First-principles data

[DFT-PBE] zinc-blende BP, (1 1 0) surface, 4.8 Å film: work function φ = 5.64 eV
[DFT-PBEsol] PtSb2 in P-3m1, (11-20) surface, 7.9 Å film: work function φ = 4.65 eV
[DFT-PBEsol] LiSn2As2 in R-3m, (11-20) surface, 8.0 Å film: work function φ = 4.10 eV
[DFT-PBEsol] monoclinic NiPdGeSi in P21/m, no. 11, (0 0 1) surface, 18.0 Å film: work function φ = 4.58 eV
[DFT (LDA)] HfSeTe, Nb_Hf center in a sheet, 25% Nb (remark: doubtful): work function φ = 5.09 eV
[DFT (r2SCAN)] CsCl-type GaIr in Pm-3m, no. 221, (1 1 0) surface, 4.3 Å film: work function φ = 4.98 eV
[DFT-PBEsol] monoclinic PdTiSi2 in P21/m, no. 11, (0 1 0) surface, 5.3 Å film: work function φ = 4.43 eV
[WC] orthorhombic MoNb in Cmmm, no. 65, (1 0 0) surface, 8.1 Å film: work function φ = 3.81 eV
[DFT-PBE] rhombohedral InSc3N4 in R-3m, no. 166, (11-20) surface, 4.8 Å film: work function φ = 3.29 eV
[DFT (r2SCAN)] TiNbO4 in I-4m2, (100) surface, 7.9 Å film: work function φ = 3.81 eV
[r2SCAN+SOC] YAl2Si2 in P-3m1, (11-20) surface, 10.4 Å film: work function φ = 4.01 eV
[PBE+D3(BJ)] trigonal Cu2Au in P-3m1, no. 164, (11-20) surface, 4.1 Å film: work function φ = 4.64 eV
[DFT-PBEsol] monoclinic TiCr2S4 in C2/m, no. 12, (0 0 1) surface, 5.3 Å film: work function φ = 4.87 eV
[PW91] monoclinic Ta3Ge2Si4 in C2, no. 5, (0 0 1) surface, 20.0 Å film: work function φ = 4.36 eV
[DFT-PBE] monoclinic Zr2GeSi3 in C2/m, no. 12, (0 0 1) surface, 14.9 Å film: work function φ = 4.21 eV
[DFT (LDA)] monoclinic TiZrSe4 in P2/m, no. 10, sheet, 4 layers: work function φ = 5.63 eV